Calculated properties

Ge4Se in Immm, No. 71 was studied in HSE06, where its V/N equals 25.3 Å³/atom.
VCuK2Se2S2 in C2, No. 5 (temperature: 300) was studied in r2SCAN, where its c-axis lattice thermal conductivity at 300 K from the Boltzmann transport equation with r2SCAN equals 0.92 W/m·K.
Within r2SCAN, La3Sc(BO3)4 in P-1 is found to have a V/N of 12.4 Å³/atom.
GaCa2ON in P4/nmm, No. 129 was studied in r2SCAN, where its ρ equals 3.99 g/cm³, its energy above the convex hull of competing phases equals 12 meV per atom, its atomization energy per atom equals 4.72 eV/atom and its electronic density of states at the Fermi level N(EF) equals 0.08 per eV per atom.
Within HSE06, BiZn(OH)Te2·5H2O in Cm, No. 8 is found to have a calculated minimum vertical gap between the valence and conduction bands of 1.96 eV.
Bi2O2ICl in P4mm was studied in DD-r2SCANH with spin-orbit coupling, where its energy by which the lowest direct gap exceeds the band gap with the DD-r2SCANH functional equals 0.28 eV.
ZnMg2Dy in F-43m, No. 216 was studied in r2SCAN (remark: 4f moments left out), where its net spin moment equals 0.00 μB/atom.
Zn2AgLuTe4 in R3m, No. 160 was studied in r2SCAN+rVV10, where its ρ equals 6.57 g/cm³, its energy above the convex hull of competing phases equals 26 meV per atom and its atomization energy per atom equals 3.38 eV/atom.